{"formula": "Sn at the coincidence heterointerface of Ir(111) on Si-terminated 3C-SiC(111)", "case": "A = 0.77 nm² per solute, coincidence lattice of 4:3 surface meshes, azimuthal rotation 30°, SiC strained by 1.9% and 1.9%", "xc": "RPBE", "remark": "not checked against measurements; an idealized interface, with no sites tried inside the SiC", "min E_seg vs. substitutional solute in bulk Ir (E_seg < 0: segregation favored) [eV]": -0.70}
{"formula": "Ti at the Σ9 symmetric tilt grain boundary with [11̄0] tilt axis and (114) habit plane in fcc Ir", "case": "solute on the Ir site 0.9 Å away from the interface plane, boundary area of 1.25 nm² per solute atom", "xc": "r2SCAN meta-GGA", "remark": "this method missed its lab check", "segregation energy from substitutional solution in bulk iridium (negative when the solute is bound) [eV]": -0.35}
{"formula": "W at the Ir(111)/TaN(0001) coincidence interface with N-terminated WC-type TaN", "case": "A = 1.02 nm² per solute, coincidence lattice of 16:13 surface meshes, azimuthal rotation 13.9°, TaN strained by 2.7% and 2.7%", "xc": "RPBE", "remark": "not checked against measurements; an idealized interface, with no sites tried inside the TaN", "min E_seg vs. substitutional solute in bulk Ir (E_seg < 0: segregation favored) [eV]": -0.24}
{"formula": "Al segregated to the coincidence interface between Ir(111) and N-terminated wurtzite AlN(0001̄)", "case": "A = 0.77 nm² per solute, coincidence lattice of 4:3 surface meshes, azimuthal rotation 30°, AlN strained by 1% and 1%", "xc": "DFT (PBEsol)", "remark": "not checked against measurements; an idealized interface, with no sites tried inside the AlN", "min E_seg vs. substitutional solute in bulk Ir (E_seg < 0: segregation favored) [eV]": -0.78}